Calculated properties

Q: What does r2SCAN ΔSCF on r2SCAN+rVV10 geometries give for a surface Hf atom (bonded to 6 O, and to F of the adsorbate; 1.3 Å below the adsorbate-free surface's top heavy atom; one of 4 alike) beside the adsorbed product of the step WF6 → WF5* + F* on bare monoclinic HfO2(-111) (coverage 0.76 per nm²) (remark: its lab check passed, but had no case like this; its calibration, in a metal, may not carry over; the product may have lower forms; less sure for a transition metal in a compound)?
A: The Hf 4f7/2 core ionization energy (relative to the vacuum level of the surface with no adsorbate, calibrated using one experimental peak) is 21.75 eV.